How well do first-principles methods describe ThWB4 (Cmmm)?

Density. Calculations give 11.23 g/cm³ with r2SCAN+rVV10 and 11.18 g/cm³ with r²SCAN. In the lab it is 11.25 g/cm³ (X-ray density, X-ray diffraction).